Relaxed structures from a DFT study of C on Al's site near the interface of amorphous Al2O3 on amorphous InGaZnO4

They can include metastable forms and reference structures, such as a clean host or a free molecule. Learned potentials proposed many of the starting structures, and made any amorphous part.

A periodic cell (Al51CGa20In20O158Zn20, charge +1), relaxed in r2SCAN:
270
Lattice="11 0 0 0 11 0 0 0 25.6374" pbc="T T T"
Ga 8.447 3.91 0.145
O 0.21 9.866 0.162
In 2.612 3.914 0.481
Zn 3.537 0.425 0.728
O 5.778 7.989 0.659
In 9.241 8.936 0.836
Ga 5.671 4.968 1.112
O 9.06 5.361 1.126
In 3.563 7.58 1.096
O 1.377 7.681 1.102
Zn 7.979 1.155 1.237
O 5.712 3.066 1.17
O 3.917 5.465 1.164
In 0.011 6.101 1.167
O 9.139 2.739 1.481
Zn 0.069 2.837 1.591
O 0.334 0.908 1.668
O 3.095 2.151 1.741
O 3.194 9.752 1.685
Zn 1.322 9.613 1.785
O 8.726 10.567 2.143
O 1.018 4.393 2.157
Ga 5.481 1.895 2.522
O 9.483 7.598 2.502
O 5.426 0.085 2.611
O 6.336 5.523 2.785
Zn 8.402 5.844 2.935
Ga 10.277 0.199 2.986
O 7.279 1.744 3.128
O 4.237 7.631 3.107
Ga 2.713 1.983 3.535
Zn 8.789 2.865 3.484
O 0.286 9.681 3.459
O 0.909 6.653 3.612
In 4.066 9.822 3.628
O 4.533 2.634 3.946
Ga 10.605 7.946 3.915
Zn 4.959 4.649 3.988
Ga 1.26 4.824 3.97
In 7.128 10.787 4.034
O 9.302 4.527 4.18
Zn 2.747 7.055 4.22
O 2.717 0.35 4.314
O 9.991 1.399 4.319
In 5.936 7.268 4.331
O 1.495 2.984 4.453
O 3.145 5.139 4.533
O 5.827 9.298 4.705
O 7.84 6.799 4.962
O 2.769 8.751 5.122
Zn 1.392 10.116 5.067
O 8.623 10.022 5.307
O 6.202 4.112 5.437
Ga 5.493 2.42 5.615
O 10.561 8.153 5.714
O 6.546 0.967 5.787
Zn 0.018 3.07 5.795
O 0.802 4.997 5.901
In 8.264 4.853 5.96
O 4.942 6.758 6.148
In 9.568 0.6 6.272
In 2.69 4.134 6.454
In 8.555 8.198 6.492
O 3.946 2.343 6.626
O 9.329 2.742 6.664
O 0.689 10.815 6.742
Zn 0.22 6.618 6.759
In 3.821 8.321 6.897
Zn 2.529 0.974 7.114
O 4.084 10.435 7.24
O 1.312 2.647 7.297
O 9.337 6.303 7.332
Zn 5.613 5.47 7.463
In 6.307 10.841 7.548
O 1.656 7.755 7.624
O 7.326 4.493 7.816
O 7.006 8.838 7.756
Ga 0.748 9.376 7.943
O 8.414 0.455 8.033
O 3.974 4.523 8.037
In 8.044 2.589 8.449
O 6.023 1.888 8.542
Ga 4.348 2.736 8.59
O 10.072 9.09 8.68
Zn 8.494 5.568 9.001
O 4.151 8.369 9
O 3.26 1.199 9.102
In 0.306 3.117 9.079
Ga 3.846 10.271 9.146
O 5.902 6.181 9.319
O 1.929 9.82 9.352
O 10.94 1.157 9.649
O 9.407 3.82 9.562
Zn 2.258 7.647 9.581
In 6.278 8.217 9.655
O 5.675 10.425 9.717
In 9.343 10.906 9.893
O 1.844 3.972 10.078
Zn 1.642 0.517 10.22
O 8.323 7.093 10.227
Ga 9.991 7.926 10.193
O 4.598 3.436 10.399
Ga 4.723 5.313 10.417
O 0.508 6.954 10.392
Zn 6.107 1.251 10.499
O 8.056 1.499 10.509
O 3.231 6.465 10.782
Ga 2.973 3.026 11.285
O 9.771 9.417 11.326
In 1.314 5.412 11.641
In 9.149 2.798 11.738
O 2.219 1.438 11.759
O 3.391 9.393 11.849
O 5.916 8.542 11.939
Zn 7.568 6.297 11.976
Ga 4.258 7.559 11.996
O 10.943 3.727 12.113
O 5.477 5.971 12.058
O 5.255 1.246 12.21
O 8.155 4.542 12.392
Zn 4.996 10.362 12.434
O 2.919 4.291 12.576
O 10.165 1.132 12.815
Ga 0.985 1.296 13.113
Ga 9.827 8.96 13.125
O 8.328 7.77 13.206
Ga 2.304 9.125 13.345
O 0.576 8.264 13.425
Zn 4.415 4.955 13.5
O 3.296 7.357 13.521
Ga 5.973 2.052 13.671
O 7.834 2.201 13.742
O 0.627 5.594 13.67
Ga 6.726 8.461 13.773
Al 0.007 3.988 13.878
O 1.55 10.766 13.938
O 5.921 3.85 14.017
Al 7.787 4.091 14.065
O 6.275 10.217 14.063
O 1.046 2.646 14.331
O 9.533 9.933 14.63
Al 0.684 6.977 14.675
In 9.332 1.062 14.813
O 9.5 3.858 14.834
O 7.509 5.607 15.046
O 3.169 9.257 15.098
O 5.784 7.645 15.231
Al 3.703 7.536 15.343
O 5.358 1.471 15.357
O 4.192 5.728 15.381
O 10.252 7.236 15.641
Al 2.007 10.454 15.674
Al 6.213 10.949 15.674
O 3.118 3.429 15.845
O 2.029 6.785 15.751
Al 5.889 5.724 15.87
Al 1.439 2.551 16.102
Al 2.524 5.076 16.131
Al 8.685 6.495 16.083
Al 9.886 8.979 16.113
O 7.854 0.31 16.232
O 2.293 1.028 16.3
O 10.575 1.883 16.412
Al 4.646 2.78 16.409
O 0.744 4.278 16.386
O 8.237 8.256 16.381
O 0.535 9.668 16.379
Al 9.892 3.582 16.685
O 5.803 4.115 16.787
O 5.585 9.781 16.822
Al 6.571 8.251 16.962
O 8.12 2.787 17.243
O 8.956 5.13 17.211
O 4.023 7.7 17.311
O 6.693 6.428 17.389
Al 7.332 4.29 17.653
O 2.791 10.183 17.693
Al 7.96 1.139 17.793
O 4.355 1.929 17.915
O 2.651 5.239 17.894
Al 4.255 9.339 17.886
Al 2.688 1.058 18.148
O 1.583 2.541 18.11
Al 1.043 9.581 18.088
Al 2.817 6.9 18.366
O 10.33 3.473 18.534
Al 1.188 4.32 18.51
O 10.226 9.076 18.524
O 1.438 7.952 18.569
O 6.551 0.54 18.69
Al 10.947 1.785 18.737
O 9.384 0.786 18.771
O 6.81 8.524 18.75
O 0.93 0.182 18.868
O 0.152 5.737 18.862
Al 9.508 5.027 19.238
Al 7.261 6.795 19.166
Al 10.754 7.421 19.266
O 7.496 4.753 19.354
O 8.996 6.826 19.356
Al 5.163 1.524 19.462
O 4.628 9.368 19.674
Al 9.534 10.264 19.665
Al 6.457 9.986 19.837
O 3.425 0.884 19.894
O 3.529 6.777 19.981
O 1.927 4.251 20.3
O 5.999 2.846 20.435
O 6.024 6.428 20.403
O 0.509 1.874 20.508
O 8.065 10.143 20.568
Al 1.046 0.159 20.752
Al 6.199 4.662 20.824
Al 4.904 7.785 20.789
O 5.656 0.386 20.928
O 2.174 9.739 20.885
O 9.811 4.667 20.958
Al 3.003 5.464 21.038
O 0.203 7.447 20.979
Al 3.841 10.489 20.98
O 10.527 10.311 21.075
Al 1.399 3.002 21.447
O 6.223 8.824 21.55
Al 6.621 1.739 21.748
O 4.427 4.579 21.661
Al 0.15 5.744 21.788
Al 1.751 8.132 21.779
O 3.71 8.199 22.092
O 8.265 2.332 22.244
O 1.911 6.266 22.162
Al 7.673 9.554 22.199
Al 8.897 4.22 22.424
O 7.181 4.828 22.374
O 2.77 2.393 22.485
O 1.062 0.398 22.58
O 0.581 3.982 22.619
O 3.962 10.877 22.805
Al 4.186 3.353 22.92
Al 10.676 10.17 22.86
O 9.165 9.055 22.999
O 7.158 0.107 23.108
O 5.622 2.295 23.137
O 9.908 5.921 23.054
Al 2.539 0.803 23.339
O 0.838 8.799 23.261
Al 8.499 1.398 23.75
Al 9.289 7.393 23.712
Al 4.205 7.847 23.719
Al 6.618 5.83 23.792
O 4.995 6.353 23.841
Al 5.453 10.932 23.783
O 7.65 7.146 24.093
O 9.971 0.48 24.155
O 9.377 3.655 24.169
Al 0.163 3.93 24.286
O 5.474 9.164 24.413
O 4.101 3.448 24.688
O 2.882 8.126 24.808
O 2.16 0.488 24.995
Al 5.68 2.498 25.045
Al 1.055 8.369 24.989
O 7.525 1.986 25.15
O 6.75 4.663 25.223
O 1.061 5.119 25.219
O 10.278 7.599 25.196
O 5.111 0.798 25.262
O 0.622 2.547 25.298
Al 0.426 0.705 25.425
C 6.237 8.826 25.489
O 7.329 9.461 25.619

A periodic cell (Al51CGa20In20O158Zn20, charge +1), relaxed in r2SCAN:
270
Lattice="11 0 0 0 11 0 0 0 25.6374" pbc="T T T"
Ga 8.451 3.866 0.144
O 0.307 9.851 0.157
O 7.59 8.699 0.318
In 2.655 3.954 0.503
O 6.12 7.063 0.521
Zn 3.585 0.472 0.705
In 3.588 7.582 1.043
In 9.531 8.957 1.009
Ga 5.733 5.088 1.103
O 8.99 5.382 1.095
O 1.4 7.676 1.114
O 5.726 3.132 1.188
O 3.936 5.484 1.188
In 0.01 6.071 1.19
Zn 8.062 1.165 1.266
O 9.205 2.758 1.503
Zn 0.145 2.809 1.589
O 3.294 9.747 1.617
O 0.368 0.876 1.671
O 3.07 2.182 1.722
Zn 1.434 9.636 1.797
O 1.012 4.4 2.187
O 8.8 10.579 2.182
Ga 5.58 1.921 2.511
O 5.513 0.11 2.601
O 9.637 7.511 2.56
O 6.389 5.493 2.845
Ga 10.354 0.212 3.043
Zn 8.445 5.813 2.967
O 4.345 7.654 3.03
O 7.36 1.754 3.148
Ga 2.779 1.988 3.522
Zn 8.858 2.877 3.499
O 0.352 9.665 3.453
In 4.157 9.82 3.576
O 1.052 6.66 3.655
O 4.594 2.604 3.942
Zn 5.029 4.613 4.002
Ga 1.336 4.827 3.987
Ga 10.743 7.915 3.973
In 7.194 10.788 4.044
O 2.764 0.32 4.212
O 9.37 4.528 4.211
Zn 2.897 7.04 4.197
In 6.009 7.255 4.322
O 10.078 1.424 4.359
O 1.579 2.983 4.471
O 3.222 5.122 4.536
O 5.9 9.286 4.681
O 7.906 6.793 4.985
O 2.869 8.748 5.088
Zn 1.496 10.116 5.064
O 8.702 10.025 5.309
O 6.251 4.079 5.468
Ga 5.528 2.392 5.629
O 6.588 0.944 5.794
Zn 0.054 3.062 5.777
O 10.633 8.15 5.758
O 0.848 4.981 5.905
In 8.31 4.847 5.985
O 4.995 6.755 6.132
In 9.626 0.598 6.303
In 2.728 4.101 6.445
In 8.616 8.198 6.512
O 3.973 2.311 6.628
O 9.373 2.739 6.689
O 0.752 10.802 6.726
Zn 0.272 6.588 6.787
In 3.871 8.312 6.892
Zn 2.543 0.969 7.156
O 4.116 10.426 7.241
O 1.335 2.63 7.295
O 9.39 6.291 7.354
Zn 5.643 5.459 7.461
O 1.714 7.742 7.612
In 6.337 10.827 7.556
O 7.36 4.495 7.833
O 7.041 8.826 7.755
Ga 0.781 9.352 7.918
O 8.439 0.447 8.037
O 4.006 4.507 8.025
O 6.046 1.881 8.542
In 8.062 2.583 8.453
Ga 4.375 2.727 8.596
O 10.098 9.077 8.646
Zn 8.53 5.556 9.018
O 4.183 8.361 8.999
O 3.288 1.187 9.116
In 0.322 3.1 9.071
Ga 3.873 10.259 9.146
O 5.911 6.172 9.32
O 1.952 9.805 9.339
O 10.972 1.129 9.614
O 9.428 3.805 9.572
Zn 2.28 7.64 9.571
In 6.302 8.206 9.656
O 5.704 10.416 9.714
In 9.363 10.907 9.894
O 1.855 3.962 10.069
Zn 1.662 0.488 10.231
O 8.336 7.092 10.221
Ga 10.007 7.918 10.163
O 4.607 3.435 10.401
Ga 4.732 5.311 10.421
O 0.519 6.942 10.366
Zn 6.125 1.238 10.504
O 8.07 1.493 10.505
O 3.236 6.461 10.779
Ga 2.979 3.018 11.281
O 9.786 9.407 11.298
In 1.315 5.404 11.629
In 9.147 2.804 11.734
O 2.214 1.435 11.76
O 3.375 9.403 11.849
O 5.903 8.549 11.933
Zn 7.561 6.301 11.975
Ga 4.249 7.564 11.994
O 10.943 3.728 12.104
O 5.474 5.978 12.062
O 5.246 1.249 12.2
O 8.143 4.543 12.376
Zn 4.979 10.368 12.437
O 2.916 4.286 12.569
O 10.156 1.136 12.797
Ga 0.974 1.299 13.112
Ga 9.815 8.955 13.095
O 8.311 7.778 13.187
Ga 2.286 9.133 13.347
O 0.559 8.266 13.414
Zn 4.403 4.96 13.497
O 3.28 7.367 13.515
Ga 5.957 2.055 13.666
O 7.818 2.203 13.729
O 0.62 5.596 13.656
Ga 6.71 8.468 13.766
Al 10.997 3.993 13.87
O 1.523 10.768 13.946
O 5.909 3.853 14.002
Al 7.772 4.096 14.05
O 6.255 10.223 14.058
O 1.034 2.652 14.324
O 9.504 9.942 14.585
Al 0.661 6.977 14.662
In 9.312 1.067 14.798
O 9.483 3.866 14.816
O 7.486 5.615 15.025
O 3.129 9.255 15.105
O 5.759 7.651 15.216
Al 3.676 7.538 15.34
O 5.34 1.478 15.353
O 4.169 5.731 15.374
O 10.22 7.241 15.617
O 2.002 6.783 15.742
Al 1.97 10.455 15.692
Al 6.191 10.955 15.671
O 3.094 3.43 15.844
Al 5.868 5.728 15.857
Al 1.411 2.552 16.1
Al 2.498 5.075 16.124
Al 8.654 6.501 16.075
Al 9.849 8.988 16.06
O 7.839 0.3 16.223
O 2.266 1.033 16.304
O 10.548 1.886 16.388
Al 4.62 2.781 16.41
O 0.716 4.278 16.377
O 8.21 8.27 16.355
O 0.475 9.688 16.389
Al 9.868 3.581 16.67
O 5.781 4.119 16.774
O 5.542 9.785 16.803
Al 6.542 8.265 16.942
O 8.097 2.779 17.217
O 8.929 5.128 17.191
O 3.987 7.703 17.299
O 6.679 6.44 17.363
Al 7.312 4.279 17.635
O 2.735 10.185 17.687
Al 7.936 1.135 17.785
O 4.328 1.934 17.916
O 2.615 5.242 17.885
Al 4.209 9.347 17.869
O 1.546 2.545 18.115
Al 0.984 9.597 18.105
Al 2.658 1.066 18.159
Al 2.769 6.909 18.346
O 10.297 3.477 18.525
Al 1.153 4.329 18.504
O 1.39 7.958 18.549
O 10.193 9.095 18.578
O 6.521 0.534 18.667
O 6.793 8.536 18.722
O 9.352 0.8 18.783
Al 10.915 1.796 18.76
O 0.888 0.197 18.895
O 0.114 5.746 18.854
Al 7.224 6.807 19.143
Al 9.471 5.031 19.227
O 7.472 4.74 19.332
O 8.957 6.825 19.342
Al 10.711 7.432 19.26
Al 5.142 1.512 19.462
O 4.585 9.372 19.648
Al 9.488 10.285 19.695
Al 6.42 9.978 19.819
O 3.401 0.884 19.891
O 3.466 6.784 19.964
O 1.876 4.264 20.29
O 5.96 6.409 20.337
O 5.986 2.832 20.428
O 0.458 1.891 20.538
O 8.015 10.184 20.586
Al 0.99 0.175 20.785
Al 6.154 4.652 20.773
Al 4.85 7.776 20.754
O 5.632 0.376 20.918
O 9.782 4.668 20.948
O 2.11 9.764 20.888
Al 2.951 5.476 21.028
O 0.154 7.475 20.973
Al 3.8 10.483 20.992
O 10.461 10.335 21.125
Al 1.337 3.046 21.453
O 6.214 8.775 21.464
O 4.381 4.575 21.612
Al 6.569 1.731 21.782
Al 0.071 5.789 21.785
Al 1.723 8.143 21.766
O 3.655 8.244 22.039
O 1.849 6.276 22.15
Al 7.556 9.601 22.2
O 8.248 2.326 22.277
O 7.187 4.864 22.314
Al 8.878 4.177 22.404
O 2.699 2.45 22.502
O 1.018 0.404 22.623
O 0.505 4.034 22.624
O 3.93 10.968 22.781
Al 4.143 3.385 22.908
Al 10.63 10.174 22.892
O 9.746 6.013 22.994
O 7.088 0.141 23.127
O 5.641 2.452 23.13
O 9.015 9.036 23.053
Al 2.514 0.846 23.336
O 0.763 8.775 23.265
O 5.006 6.384 23.628
Al 6.512 5.663 23.74
Al 4.288 7.955 23.659
Al 8.443 1.331 23.756
Al 9.331 7.459 23.775
Al 5.368 10.782 23.883
O 9.923 0.419 24.188
O 9.374 3.738 24.168
O 5.434 9.12 24.247
Al 0.158 3.9 24.301
O 7.605 7.029 24.462
O 4.072 3.498 24.677
O 2.892 8.03 24.757
O 2.179 0.508 24.999
Al 5.699 2.582 25.027
Al 1.106 8.321 24.976
O 6.705 4.524 25.126
O 5.126 0.876 25.24
O 7.572 1.981 25.191
O 1.048 5.086 25.243
O 10.334 7.569 25.218
O 0.569 2.505 25.279
Al 0.446 0.689 25.419
C 7.073 7.627 25.554

A periodic cell (Al51CGa20In20O158Zn20, charge +1), relaxed in r2SCAN:
270
Lattice="11 0 0 0 11 0 0 0 25.6374" pbc="T T T"
O 0.255 9.896 0.214
Ga 8.406 3.757 0.315
In 2.622 3.978 0.491
O 5.935 7.676 0.47
Zn 3.543 0.532 0.704
Zn 7.006 0.182 0.761
In 3.683 7.63 1.028
In 9.351 8.99 0.975
O 5.798 3.123 1.148
Ga 5.73 5.064 1.113
O 9.097 5.296 1.143
O 3.96 5.508 1.135
O 1.444 7.715 1.078
In 0.036 6.138 1.194
O 9.137 2.633 1.599
Zn 0.048 2.871 1.64
O 3.319 9.812 1.627
O 0.409 0.933 1.712
O 3.092 2.211 1.656
Zn 1.43 9.645 1.826
O 1.044 4.437 2.147
O 8.677 10.585 2.226
O 5.789 0.225 2.362
O 9.602 7.549 2.525
Ga 5.761 2.057 2.591
O 6.402 5.529 2.809
Ga 10.266 0.268 2.97
Zn 8.479 5.81 2.966
O 4.355 7.677 3.038
O 0.317 9.72 3.448
Ga 2.811 2.018 3.452
Zn 8.859 2.864 3.499
In 4.245 9.868 3.523
O 1.013 6.694 3.613
O 7.174 2.039 3.761
O 4.581 2.668 3.898
Zn 5.015 4.69 4.02
Ga 1.333 4.857 3.963
Ga 10.701 7.968 3.954
In 7.341 10.906 4.135
O 2.869 0.351 4.162
Zn 2.863 7.097 4.167
O 9.38 4.527 4.256
In 6.04 7.32 4.317
O 10.03 1.393 4.398
O 1.574 2.987 4.362
O 3.203 5.174 4.514
O 5.994 9.377 4.505
O 7.929 6.847 4.982
Zn 1.539 10.166 4.996
O 2.911 8.796 5.06
O 8.753 10.027 5.414
Ga 5.665 2.409 5.536
O 6.197 4.192 5.515
Zn 0.09 2.985 5.674
O 10.643 8.11 5.748
O 6.556 0.883 5.923
O 0.863 4.941 5.877
In 8.303 4.935 5.979
O 5.025 6.799 6.11
In 9.731 0.547 6.426
In 2.771 4.067 6.394
O 4.09 2.328 6.581
In 8.663 8.218 6.593
O 0.797 10.75 6.696
Zn 0.284 6.546 6.753
O 9.63 2.647 6.922
In 3.833 8.284 6.902
Zn 2.682 0.933 7.093
O 1.444 2.553 7.18
O 4.101 10.386 7.267
Zn 5.644 5.411 7.403
O 9.403 6.281 7.377
O 1.726 7.7 7.595
In 6.33 10.808 7.655
O 7.404 4.442 7.804
O 7.024 8.795 7.775
Ga 0.793 9.315 7.896
O 3.991 4.508 8.015
O 8.424 0.409 8.105
In 8.067 2.549 8.499
O 6.052 1.875 8.62
Ga 4.385 2.714 8.56
O 10.092 9.031 8.595
In 0.248 3.05 8.839
Zn 8.528 5.513 9.034
O 4.173 8.321 9.011
O 3.3 1.165 9.091
Ga 3.851 10.215 9.183
O 5.911 6.114 9.282
O 1.933 9.766 9.339
O 10.944 1.093 9.49
O 9.432 3.795 9.62
Zn 2.25 7.598 9.574
In 6.285 8.15 9.653
O 5.677 10.387 9.767
O 1.707 3.901 10.015
In 9.344 10.923 9.968
Zn 1.635 0.513 10.128
Ga 9.982 7.896 10.127
O 8.312 7.067 10.216
O 4.534 3.418 10.376
Ga 4.694 5.285 10.372
O 0.483 6.911 10.352
Zn 6.099 1.253 10.541
O 8.054 1.506 10.555
O 3.202 6.417 10.766
Ga 2.886 3.007 11.208
O 9.763 9.371 11.281
In 1.206 5.329 11.603
O 2.176 1.399 11.699
In 9.173 2.832 11.738
O 3.382 9.367 11.818
O 5.895 8.496 11.945
O 5.439 5.934 12.031
Zn 7.535 6.285 11.973
Ga 4.224 7.518 11.976
O 5.221 1.221 12.226
O 10.947 3.677 12.247
O 8.116 4.535 12.387
Zn 4.99 10.331 12.406
O 2.85 4.245 12.535
O 10.116 1.059 12.746
Ga 0.935 1.267 13.04
Ga 9.801 8.951 13.09
O 8.305 7.761 13.2
Ga 2.29 9.123 13.319
O 0.549 8.279 13.402
Zn 4.355 4.903 13.451
O 3.264 7.363 13.51
O 0.598 5.61 13.64
Ga 5.931 2.037 13.68
O 7.79 2.183 13.739
Ga 6.695 8.442 13.764
O 1.532 10.755 13.907
O 5.877 3.84 14.02
Al 0.058 3.994 14.043
Al 7.753 4.067 14.053
O 6.248 10.195 14.064
O 0.996 2.521 14.335
Al 0.66 6.988 14.64
O 9.492 9.941 14.587
In 9.315 1.076 14.781
O 9.44 3.806 14.839
O 7.477 5.588 15.038
O 3.124 9.246 15.107
O 5.749 7.617 15.226
Al 3.655 7.519 15.328
O 5.324 1.456 15.374
O 4.137 5.706 15.351
O 10.218 7.242 15.601
Al 1.952 10.45 15.645
O 1.983 6.786 15.745
Al 6.193 10.936 15.669
O 3.079 3.41 15.843
Al 5.84 5.695 15.834
Al 1.411 2.527 16.086
O 0.67 4.272 16.102
Al 2.455 5.058 16.092
Al 8.66 6.492 16.05
Al 9.841 8.98 16.05
O 7.835 0.319 16.222
O 2.253 1.004 16.32
Al 4.606 2.767 16.416
O 8.202 8.249 16.366
O 0.476 9.675 16.376
O 10.54 1.88 16.468
Al 9.836 3.584 16.671
O 5.758 4.105 16.784
O 5.548 9.762 16.807
Al 6.528 8.225 16.936
O 8.088 2.817 17.25
O 8.941 5.153 17.206
O 3.97 7.674 17.3
O 6.657 6.396 17.377
Al 7.291 4.327 17.638
O 2.741 10.174 17.721
Al 7.919 1.16 17.777
O 4.305 1.94 17.938
O 2.528 5.221 17.865
Al 4.202 9.32 17.851
O 1.546 2.583 18.081
Al 0.993 9.59 18.087
Al 2.644 1.061 18.155
Al 2.742 6.885 18.34
O 10.328 3.52 18.522
O 1.383 7.957 18.581
O 10.202 9.101 18.575
O 6.503 0.554 18.662
Al 10.902 1.802 18.675
Al 1.17 4.311 18.657
O 6.756 8.505 18.723
O 9.339 0.827 18.77
O 0.883 0.208 18.858
O 0.135 5.75 18.942
Al 9.468 5.05 19.239
Al 7.218 6.789 19.152
O 8.953 6.84 19.347
Al 10.704 7.448 19.295
O 7.472 4.749 19.355
Al 5.13 1.535 19.48
O 4.574 9.359 19.643
Al 9.509 10.315 19.664
Al 6.407 9.986 19.78
O 3.348 0.903 19.916
O 3.467 6.752 19.955
O 1.912 4.238 20.358
O 5.967 6.405 20.373
O 0.469 1.921 20.486
O 5.989 2.824 20.487
O 8.015 10.181 20.51
Al 1.015 0.203 20.737
Al 4.861 7.779 20.727
Al 6.154 4.65 20.828
O 5.584 0.365 20.893
O 2.118 9.753 20.89
O 9.747 4.73 20.986
O 0.101 7.5 21.031
Al 3.8 10.488 20.957
Al 2.954 5.489 21.073
O 10.474 10.382 21.098
Al 1.326 3.014 21.502
O 6.214 8.794 21.482
O 4.383 4.588 21.665
Al 6.606 1.667 21.819
Al 0.022 5.817 21.846
Al 1.688 8.166 21.784
O 3.675 8.183 22.046
Al 7.623 9.615 22.128
O 1.819 6.292 22.171
O 8.25 2.38 22.27
Al 8.835 4.235 22.43
O 7.15 4.907 22.399
O 2.722 2.441 22.532
O 1.048 0.451 22.561
O 0.46 4.019 22.65
O 3.937 10.857 22.817
Al 4.168 3.376 22.94
Al 10.64 10.237 22.874
O 7.043 0.107 23.012
O 9.081 9.087 22.996
O 9.68 5.982 23.114
O 5.616 2.361 23.151
Al 2.527 0.82 23.328
O 0.796 8.851 23.284
Al 4.21 7.826 23.657
Al 6.558 5.815 23.831
O 4.937 6.293 23.771
Al 9.205 7.509 23.806
Al 5.445 10.753 23.756
Al 8.699 1.707 23.864
O 10.007 0.53 24.176
O 9.34 3.539 24.221
Al 0.139 3.92 24.34
O 7.426 7.371 24.308
O 5.616 8.979 24.264
O 4.101 3.411 24.72
O 2.922 8.183 24.767
O 2.17 0.506 24.985
Al 5.703 2.48 25.022
Al 1.085 8.418 25.004
O 7.511 1.923 25.192
O 6.825 4.718 25.233
O 1.036 5.151 25.206
O 10.252 7.646 25.229
C 6.554 8.356 25.187
O 5.234 0.685 25.258
O 0.617 2.562 25.338
Al 0.449 0.731 25.48
O 7.447 9.329 25.622
